Q: What does HISS+SOC give for Ta4Mo2C3 (P3m1, trigonal)?
A: The theoretical band gap is 0.0 eV.

Q: What does M06-SX give for VPt4S3Se7 (P3m1)?
A: The largest spin moment on one atom is 1.508 μB.

Q: What does HSE06 give for PbAu2SiSe4 (I222)?
A: The density is 6.906 g/cm³, the mean distance to the nearest neighbour is 2.427 Å, the lattice constant a is 6.526 Å, the lattice constant b is 7.416 Å, the lattice constant c is 9.391 Å and the mean distance from the Pb site to its 8 nearest neighbours is 3.424 Å.

Q: What does r²SCAN give for SrBi2O6 (P-31m, trigonal) (uniaxial strain ∥ [11-20]: +2%)?
A: The median energy of the optical transitions is 7.473 eV, the energy relative to the unstrained cell is 2.255 meV/atom and the uniaxial stress, positive in tension is 2.372 GPa.

Q: What does PET-MAD-S 1.6 (machine-learned potential) give for orthorhombic Ti3Sn (biaxially strained by -3% in the (001) plane)?
A: The volume is 17 Å³ per atom.

Task: estimate the r2SCAN+rVV10 result for MnAu3Mg (P21/m, monoclinic) (remark: doubtful: it includes the strain energy of another functional's geometry).
Answer: formation energy -0.4 eV per atom

Q: What does HSE06 give for VW3O8 (Immm, orthorhombic) (uniaxial strain ∥ [001]: -3.6%)?
A: The largest spin moment on one atom is 1.857 μB.

Q: What does r2SCAN+SOC give for BaRh3Zn2 (P6/mmm, hexagonal) (biaxially strained by -1.2% in the (0001) plane) (remark: doubtful: the average over energy may be far from the value at the Fermi level itself, and can even change the other way)?
A: The density of states within about 0.2 eV of the Fermi level is 0.943 states/eV per atom.

Q: What does r²SCAN give for V3Zn2 (I4/mmm, tetragonal) (uniaxial strain ∥ [110]: +1.5%)?
A: The mean transverse strain is -0.791 %.

Q: What does LDA give for Ag2CoI4 (P-42m) (spins parallel)?
A: The net magnetic moment is 0.4 μB per atom.

Q: What does PBEsol give for La2Au6In (Fm-3m, cubic)?
A: The formation energy is -0.5 eV per atom.

Q: What does BEEF-vdW give for PbGe3Te4 (R3m, rhombohedral) (pressure: 2 GPa)?
A: The onset of strong absorption (10 per μm) is 1.112 eV, the reflectance at 589 nm is 62.02 %, the refractive index at 589 nm is 5.231, the extinction coefficient at 589 nm is 4.032, the refractive index at 193 nm is 0.801 and the extinction coefficient at 193 nm is 1.585.